When rhombohedral LuAuF6 (space group No. 148) is calculated with DFT-HSE06, the calculated band gap is 0.0 eV. When LuNbO4 (space group I41/amd) (at 6 GPa) is calculated with HSEsol, the calculated band gap is 5.6 eV.